Computed values

Calculations on Cu on In's site in bixbyite In2O3 [Ia-3] (on the In site with 6 O neighbours at a mean 2.18 Å, net spin 3 μB at charge +1 and 2 μB at charge 0) with DD-r²SCAN (remark: the spin is unsure; such values missed their lab check) yield a vertical PL energy, conduction band electron captured by the defect at q = +1 of 1.50 eV. Calculations on a vacant oxygen site in hafnon (hafnium silicate) (total magnetic moment 0 μB for q = -2 and 1 μB for q = -3) with DD-r²SCAN (remark: the spin is unsure; a lower electronic state was found; such values missed their lab check) yield a vertical PL energy, conduction band electron captured by the defect at q = -2 of 0.18 eV, a vertical optical ionization energy, electron to the conduction band, initial charge state -3 of 2.04 eV, an E_em for hole capture at q = -3 (vertical, if radiative) of 6.54 eV and an optical ionization energy (vertical) for hole detrapping from charge -2 of 8.41 eV. With HSE06, we obtain for P on O's site in alpha-quartz SiO2 [P3221] (net spin 1 μB at charge +4 and 0 μB at charge +3, in a metastable form at charge +4) (remark: it has rearranged away from the named sites; one charge is never the lowest (negative U); an unsure charge correction; such energies were too low in their lab check) a vertical PL energy, conduction band electron captured by the defect at q = +4 of 4.39 eV and an optical ionization energy (vertical) for hole detrapping from charge +4 of 3.43 eV. With HSE06, we obtain for interstitial nitrogen in monoclinic gallium oxide (N↑ − N↓ equivalent to 1 μB at q = 0 and 0 μB at q = -1, higher-lying local minimum at q = -1) (remark: the host also self-traps holes; such energies were too low in their lab check) an E_em for hole capture at q = -1 (vertical, if radiative) of 2.41 eV. Calculations on a native nitrogen interstitial in β-silicon nitride (N↑ − N↓ equivalent to 1 μB at q = 0 and 0 μB at q = -1, higher-lying local minimum at q = -1) with DD-r²SCAN (remark: such values missed their lab check) yield a vertical PL energy, conduction band electron captured by the defect at q = 0 of 2.48 eV, a vertical optical ionization energy, electron to the conduction band, initial charge state -1 of 4.54 eV, an E_em for hole capture at q = -1 (vertical, if radiative) of 2.41 eV and an optical ionization energy (vertical) for hole detrapping from charge 0 of 4.47 eV. Calculations on the antimony–selenium complex (Sb(Si)–Se(Si)) in silicon (total magnetic moment 0 μB for q = +1 and 1 μB for q = 0) with DD-r²SCAN (remark: it has rearranged away from the named sites; such values missed their lab check) yield a vertical PL energy, conduction band electron captured by the defect at q = +1 of 0.14 eV, a vertical optical ionization energy, electron to the conduction band, initial charge state 0 of 0.24 eV, an E_em for hole capture at q = 0 (vertical, if radiative) of 0.91 eV and an optical ionization energy (vertical) for hole detrapping from charge +1 of 1.00 eV. Calculations on interstitial W in wurtzite GaN [P63mc] (net spin 1 μB at charge +5 and 0 μB at charge +4) with r2SCAN (remark: an unsure charge correction; one charge would lose its carrier to a band; such energies were too low in their lab check) yield a vertical PL energy, conduction band electron captured by the defect at q = +5 of 1.86 eV and an optical ionization energy (vertical) for hole detrapping from charge +5 of 0.51 eV. Calculations on substitutional vanadium on the hafnium site in baddeleyite-type hafnium oxide (total magnetic moment 0 μB for q = +1 and 1 μB for q = 0) with HSE06 (remark: such energies were too low in their lab check) yield a vertical PL energy, conduction band electron captured by the defect at q = +1 of 2.91 eV and a vertical optical ionization energy, electron to the conduction band, initial charge state 0 of 5.12 eV. Calculations on substitutional nickel on the silicon site in 3C-silicon carbide [F4̄3m, No. 216] (total magnetic moment 2 μB for q = 0 and 3 μB for q = -1) with HISS (remark: such values missed their lab check) yield a vertical PL energy, conduction band electron captured by the defect at q = 0 of 1.38 eV, a vertical optical ionization energy, electron to the conduction band, initial charge state -1 of 1.96 eV, an E_em for hole capture at q = -1 (vertical, if radiative) of 0.80 eV and an optical ionization energy (vertical) for hole detrapping from charge 0 of 1.37 eV. Calculations on substitutional vanadium on the gallium site in gallium arsenide (total magnetic moment 2 μB for q = 0 and 3 μB for q = -1) with HISS (remark: such values missed their lab check) yield a vertical PL energy, conduction band electron captured by the defect at q = 0 of 0.40 eV, a vertical optical ionization energy, electron to the conduction band, initial charge state -1 of 0.77 eV, an E_em for hole capture at q = -1 (vertical, if radiative) of 0.95 eV and an optical ionization energy (vertical) for hole detrapping from charge 0 of 1.32 eV. With HSE06, we obtain for substitutional cobalt on the zirconium site in monoclinic zirconia (total magnetic moment 4 μB for q = +1 and 5 μB for q = 0) (remark: the same atoms are lower as another defect; the spin is unsure; such energies were too low in their lab check) a vertical PL energy, conduction band electron captured by the defect at q = +1 of 3.58 eV. With DD-r²SCAN, we obtain for Fe on C's site in C [Fd-3m] (net spin 0 μB at charge 0 and 1 μB at charge -1) (remark: such values missed their lab check) a vertical PL energy, conduction band electron captured by the defect at q = 0 of 1.25 eV, a vertical optical ionization energy, electron to the conduction band, initial charge state -1 of 1.74 eV, an E_em for hole capture at q = -1 (vertical, if radiative) of 3.84 eV and an optical ionization energy (vertical) for hole detrapping from charge 0 of 4.34 eV.